Computed values

compound & space group & case & functional & remark & result \\
\hline
amorphous gallium-zinc oxide (2:1 Ga:Zn) & - & O atom (neighbours Ga at 1.82 Å (which has 4 O), Ga at 1.85 Å (4 O), Zn at 2.07 Å (5 O); 2.41 Å from the defect) at an O vacancy with one H 2.2 Å away (charge -1; as H on metal; the missing O was bonded to 2 Ga and 1 Zn; the metals nearest to the vacant site are Ga at 1.2 Å, Zn at 1.9 Å, Ga at 2.4 Å, Ga at 2.7 Å and Zn at 3.1 Å) & HSE06 ΔSCF on r²SCAN geometries & not checked against measurements; a learned potential made the glass; metals trap two of the electrons; without the cell's charged background, about 0.2 eV higher per unit of positive charge & ΔBE(O 1s) relative to the O mean in the defect-free film -0.43 eV \\
hydroxyl-covered wurtzite-type ZnO(0001) bearing 5.6 bridge-bonded OH groups per square nanometer & - & O atom (bonded to H and C, and to Zn of the surface; donating an H bond to O) of intact adsorbed HCOOH, adsorbed at a surface density of 0.92 × 10¹⁴ per cm² & PBEsol ΔSCF on r²SCAN+rVV10 geometries & not checked against measurements; the slab has an unscreened polarization field; at best metastable, as a reacted form is lower; a bond of the surface opens & O 1s binding energy shift relative to O bonded to H and C in gas-phase HCOOH -4.91 eV \\
magnesium oxide & - & missing Mg atom adjacent to a substitutional Ga impurity at the Mg site, charge -1, atom: O with 1 Ga at 1.96 Å and 4 Mg at 2.00 to 2.15 Å, 2.0 Å from the defect & HSE06 ΔSCF on r²SCAN geometries & such values missed their lab check & O 1s XPS chemical shift relative to the defect-free host -0.48 eV \\
alpha-tin monoxide & P4/nmm, #129 & substitutional Na impurity at the Sn site adjacent to a substitutional F impurity at the O site, charge 0, atom: O with 3 Sn at 2.14 to 2.16 Å and 1 Na at 2.27 Å, 2.3 Å from the defect & r²SCAN ΔSCF & such values missed their lab check & O 1s XPS chemical shift relative to the defect-free host -0.32 eV; O 1s initial-state CLS vs. defect-free bulk -0.49 eV; final-state contribution to the O 1s core-level shift relative to the perfect crystal 0.17 eV \\
amorphous In-Ga-Zn-O (In:Ga:Zn = 1:2:1) & - & O atom (of a hydroxyl; neighbours Ga at 1.87 Å (which has 4 O), Zn at 2.28 Å (3 O), In at 2.41 Å (6 O); H at 0.973 Å; 0.97 Å from the defect) at interstitial H (charge -1; as a hydroxyl; nearest metals Zn at 2.2 Å, Ga at 2.2 Å, In at 2.7 Å, Zn at 2.8 Å and Ga at 3.1 Å) & r²SCAN ΔSCF & a learned potential made the glass; metals trap two of the electrons, and in HSE06 such forms are almost never as stable as charge +1; without the cell's charged background, about 0.2 eV higher per unit of positive charge & ΔBE(O 1s) relative to the O mean in the defect-free film 1.24 eV \\
a-HfO$_2$-coated a-InGaZnO$_4$ & - & O atom (bonded to 1 O at 1.46 Å and 2 Hf at 2.25 to 2.29 Å; bonded to the added O; 1.9 Å into the amorphous HfO2 from the interface) at interstitial O (charge 0; 0.5 Å into the amorphous HfO2 from the interface) in a stack & PBEsol ΔSCF on HSE06 geometries & atoms' shifts narrowly missed their lab check; one small model of the interface & O 1s CLS vs. the same atom with the defect absent 2.36 eV; ΔE$_B$^initial(O 1s) vs. the same atom without the defect 2.23 eV; screening part of the defect-induced O 1s core-level shift (same atom, with vs. without the defect) 0.13 eV \\
bare a-HfO$_2$ & - & O atom (in CH3O; bonded to C, and to Hf of the surface) of reacted MeOH (split into CH3O (on Hf) and H (on O)), adsorbed at a surface density of 0.84 × 10¹⁴ per cm² & HSE06 ΔSCF on r²SCAN+rVV10 geometries & not checked against measurements; one small patch, and a learned potential made the glass; other products may be lower & O 1s core-level shift relative to O bonded to H and C in gas-phase methanol -3.14 eV \\
non-crystalline Al$_2$O$_3$ on the ($\bar{2}$01) plane of beta-phase Ga$_2$O$_3$ & - & O atom (bonded to 3 Al at 1.75 to 1.99 Å; 2.7 Å from the defect's centre; 1.3 Å into the amorphous Al2O3 from the interface) at an O vacancy with added H (charge +1; 0.9 Å into the amorphous Al2O3 from the interface) in a stack & HSE06 ΔSCF & atoms' shifts narrowly missed their lab check; one small model of the interface; the glass has partly ordered & O 1s CLS vs. the same atom with the defect absent 0.56 eV \\
beta-Ga2O3 & C2/m & Ca on Ga's site next to a vacancy of O, charge +1, on the Ga site with 4 O at 1.84 to 1.87 Å, the O site with 3 Ga at 1.84 to 1.94 Å and the Ga site with 6 O at 1.94 to 2.07 Å, atom: O with 2 Ga at 1.80 to 1.89 Å and 1 Ca at 2.17 Å, 2.2 Å from the defect & HSE06 ΔSCF on r²SCAN geometries & such values missed their lab check & O 1s core-level shift relative to the same site in the perfect crystal -0.50 eV; O 1s XPS chemical shift vs. the mean of all oxygen sites in the defect-free crystal -0.74 eV \\
amorphous In-Ga-Zn-O (In:Ga:Zn = 2:3:1) & - & O atom (of a hydroxyl; neighbours Ga at 1.86 Å (which has 4 O), In at 2.11 Å (6 O); H at 1.023 Å; 1.02 Å from the defect) at interstitial H (charge +1; as a hydroxyl; nearest metals Ga at 2.3 Å, In at 2.6 Å, In at 2.7 Å, In at 2.9 Å and In at 2.9 Å) & r²SCAN ΔSCF & a learned potential made the glass; without the cell's charged background, about 0.2 eV higher per unit of positive charge & ΔBE(O 1s) relative to the O mean in the defect-free film 0.88 eV \\
monoclinic HfO$_2$(001) slab supported on non-crystalline SiO$_2$ & - & O atom (bonded to 1 Si at 1.71 Å and 2 Hf at 2.11 to 2.17 Å; 3.4 Å from the defect's centre; at the interface) at interstitial H (charge +1; 1.5 Å into the amorphous SiO2 from the interface) in a stack & HSE06 ΔSCF & atoms' shifts narrowly missed their lab check; one small model of the interface & O 1s binding energy shift with respect to the average peak position within the monoclinic HfO$_2$ without the defect 0.56 eV \\
clean hexagonal La$_2$O$_3$(0001) & - & surface O atom (bonded to 4 La; 0.8 Å below the adsorbate-free surface's top heavy atom) beside intact adsorbed acetic acid, adsorbed at a surface density of 0.83 × 10¹⁴ per cm² & PBEsol ΔSCF on r²SCAN+rVV10 geometries & its lab check passed, but had no case like this; the substrate's O line converged slowly; at best metastable, as a reacted form is lower; a little less sure, as it converged slowly & O 1s core-level shift with respect to the substrate line -0.09 eV \\
a-Al$_2$O$_3$-coated a-InGaZnO$_4$ & - & O atom (bonded to 1 H at 0.96 Å, 1 Zn at 2.01 Å and 2 In at 2.21 to 2.46 Å; bonded to the added H; 2.0 Å into the amorphous InGaZnO4 from the interface) at an O vacancy with added H (charge +3; 1.6 Å into the amorphous InGaZnO4 from the interface) in a stack & PBEsol ΔSCF on HSE06 geometries & atoms' shifts narrowly missed their lab check; one small model of the interface; includes a wider rearrangement of the stack; an unsure alignment; atoms move off their sites; the passivant doesn't stay bonded at the defect & O 1s CLS vs. the same atom with the defect absent 2.95 eV; ΔE$_B$^initial(O 1s) vs. the same atom without the defect 2.33 eV; screening part of the defect-induced O 1s core-level shift (same atom, with vs. without the defect) 0.62 eV \\
SiO$_2$/4H-SiC structure (polar faces) after nitridation & - & O atom (bonded to 3 Si at 1.75 to 1.76 Å; 4.2 Å from the defect's centre; 3.1 Å into the amorphous SiO2 from the interface at the Si face (0001) of 4H-SiC) at an O vacancy (charge +1; spin moment 1 μB; 5.4 Å into the amorphous SiO2 from the interface at the C face (000-1) of 4H-SiC) in a stack & HSE06 ΔSCF & atoms' shifts narrowly missed their lab check; one small model of the interface; the mean of any spin-split line; the carrier is trapped on other atoms nearby; not converged with the cell's size & O 1s CLS vs. the same atom with the defect absent 2.69 eV \\
Hf0.5Zr0.5O2/SiO2 on Si(001) & - & O atom (bonded to 1 H at 0.97 Å, 1 Si at 1.68 Å and 1 Zr at 2.36 Å; bonded to the added H; 0.3 Å into the amorphous Hf0.5Zr0.5O2 from the SiO2/Hf0.5Zr0.5O2 interface nearest the channel's lower face) at interstitial H (charge +1; 1.0 Å into the amorphous Hf0.5Zr0.5O2 from the SiO2/Hf0.5Zr0.5O2 interface nearest the channel's lower face) in a stack & HSE06 ΔSCF & atoms' shifts narrowly missed their lab check; one small model of the interface; includes this model's interface dipole & O 1s XPS peak shift on the binding-energy scale, measured from the mean position inside the defect-free amorphous SiO$_2$ covering the top of the channel 2.19 eV \\
amorphous indium-zinc oxide (2:1 In:Zn) & - & O atom (neighbours In at 2.07 Å (which has 5 O), In at 2.13 Å (5 O), In at 2.15 Å (6 O)), melt-quench model no. 3, without defects & HSE06 ΔSCF on r²SCAN geometries & not checked against measurements; a learned potential made the glass & ΔBE(O 1s) relative to the O mean in the defect-free film -0.25 eV \\
low-density non-crystalline InGaZnO$_4$ (mass density 5.53 g/cm³) & - & hydroxyl's O at interstitial H (charge +1) & HSE06 ΔSCF on r²SCAN geometries & a learned potential made the glass; without the cell's charged background, about 0.2 eV higher per unit of positive charge; some sites aren't minima in HSE06; some sites include a lasting rearrangement of the glass & mean shift in O 1s core-electron binding energy (ΔCEBE) across 37 sites, measured from the oxygen average in the defect-free film 1.57 eV; O 1s core-level shift (CLS) from the mean O 1s BE of the defect-free film, minimum across 37 sites 0.58 eV; O 1s core-level binding energy shift relative to the O average in the defect-free film (maximum over 37 sites) 2.64 eV; O 1s XPS binding energy shift from the oxygen average of the defect-free film, mean of the 7 sites coordinated to 1 Ga and 2 Zn 1.93 eV; O 1s ⟨ΔE$_b$⟩ over the 6 sites with bonds to 2 In (zero at the mean O binding energy of the film without defects) 1.30 eV \\
α-quartz germanium dioxide & - & H interstitial adjacent to a missing O atom, charge -1, atom: O with 1 H at 0.97 Å, 2 Ge at 2.01 to 2.02 Å and 2 O at 2.52 to 2.53 Å, part of the defect & PBEsol ΔSCF on r²SCAN geometries & such values missed their lab check & O 1s XPS chemical shift relative to the defect-free host -0.87 eV \\
a-Hf$_{0.5}$Zr$_{0.5}$O$_2$-coated a-SiO$_2$ & - & O atom (bonded to 3 Zr at 2.02 to 2.09 Å; 2.3 Å from the defect's centre; 5.2 Å into the amorphous Hf0.5Zr0.5O2 from the interface) at an O vacancy (charge 0; 5.6 Å into the amorphous Hf0.5Zr0.5O2 from the interface) in a stack & r²SCAN ΔSCF on HSE06 geometries & atoms' shifts narrowly missed their lab check; one small model of the interface; includes a wider rearrangement of the stack & O 1s CLS vs. the same atom with the defect absent 0.04 eV \\
amorphous indium-gallium oxide (2:1 In:Ga) & - & O atom (of a hydroxyl; neighbours In at 2.18 Å (which has 5 O), In at 2.18 Å (6 O); H at 0.968 Å; 0.97 Å from the defect) at interstitial H (charge -1; as a hydroxyl; nearest metals In at 2.5 Å, In at 2.6 Å, In at 2.7 Å, Ga at 2.8 Å and Ga at 3.1 Å) & r²SCAN ΔSCF & a learned potential made the glass; metals trap two of the electrons, and in HSE06 such forms are almost never as stable as charge +1; includes a lasting rearrangement of the glass; without the cell's charged background, about 0.2 eV higher per unit of positive charge & ΔBE(O 1s) relative to the O mean in the defect-free film 1.42 eV \\
clean Si-Co-Si trilayer-terminated CoSi$_2$(111) & - & O atom (bonded to Ru, and to Si of the surface; one of 4 alike) of intact adsorbed RuO4, adsorbed at a surface density of 0.91 × 10¹⁴ per cm² & r²SCAN ΔSCF on r²SCAN+rVV10 geometries & not checked against measurements; partly dissociated, with a bond stretched by over 18%; may be in another magnetic state; at best metastable, as a reacted form is lower; a bond of the surface opens & O 1s binding energy shift relative to O bonded to Ru in gas-phase RuO$_4$ (work function of the adsorbate-free surface added) -5.25 eV; O 1s BE shift, initial-state part (adsorbate-free surface WF added, reference: O bonded to Ru in gas-phase RuO$_4$) -2.25 eV; electronic relaxation part of the work-function-corrected oxygen 1s XPS shift vs. O attached to Ru in RuO$_4$ vapour (Φ of the adsorbate-free surface added) -3.00 eV \\
clean (0001) surface of β-Si$_3$N$_4$ & - & O atom (in OH; bonded to H, and to Si of the surface; donating an H bond to N; one of 2 alike) of reacted H2O2 (split into 2 × OH (on Si)), adsorbed at a surface density of 0.67 × 10¹⁴ per cm² & HSE06 ΔSCF on r²SCAN+rVV10 geometries & not checked against measurements; the surface is metastable, as it has a lower form; other products may be lower & shift in oxygen 1s binding energy from that of oxygen bonded to hydrogen and oxygen in H$_2$O$_2$ vapor -4.06 eV \\
a-ZrO$_2$-coated a-Al$_2$O$_3$ & - & O atom (bonded to 4 Al at 1.75 to 2.22 Å; 3.0 Å from the defect's centre; 2.2 Å into the amorphous Al2O3 from the interface) at an O vacancy (charge +2; 3.0 Å into the amorphous Al2O3 from the interface) in a stack & r²SCAN ΔSCF on HSE06 geometries & atoms' shifts narrowly missed their lab check; one small model of the interface; includes a wider rearrangement of the stack; includes this model's interface dipole & ΔE$_B$(O 1s) referenced to the average line position inside the a-ZrO$_2$ layer without the defect 2.10 eV \\
amorphous indium-gallium oxide (1:2 In:Ga) & - & O atom (neighbours Ga at 1.87 Å (which has 5 O), Ga at 2.06 Å (5 O), In at 2.24 Å (5 O), In at 2.51 Å (6 O)), melt-quench model no. 5, without defects & HSE06 ΔSCF on r²SCAN geometries & not checked against measurements; a learned potential made the glass & ΔBE(O 1s) relative to the O mean in the defect-free film -0.26 eV \\